DFT results

BEEF-vdW gives a neutral Cd interstitial in Na₂CdBr₄ (Cmmm, no. 65) (vs. pure elements, 28 atoms/cell) (remark: doubtful: it includes the strain energy of another functional's geometry) a formation energy of 1.30 eV.